Q: What does r²SCAN give for the La-Ag-In compound La₂AgIn₂ (space group C2/m, monoclinic)?
A: The mean Bader charge (La) is 1.37 e, the mean Bader charge (Ag) is -0.88 e and the mean Bader charge (In) is -0.93 e.

Task: estimate the r²SCAN result for hafnium chromium silicide (Hf₆Cr₅Si₇) (space group Pnma, orthorhombic).
Answer: theoretical band gap 0.00 eV

Q: What does r²SCAN give for potassium lead iridium oxide (KPb₂IrO₆) (space group Pnnm, orthorhombic)?
A: The net magnetic moment is 0.00 μB/atom.

Task: estimate the r²SCAN result for Ca₂GeP₂ (space group P2₁/c, monoclinic).
Answer: electron mass (at 6° from c) 0.31 m_e, electron mass (along b) 0.54 m_e and electron mass (at 6° from the normal to the bc plane) 3.3 m_e